| crystal | symmetry | theory | states at the Fermi level [per eV per atom] |
|---|---|---|---|
| Sc8CuAg2 | C2/m | DFT (r2SCAN) | 0.73 |
| Mg3Sc2 | #123 | DFT (r2SCAN) | 0.63 |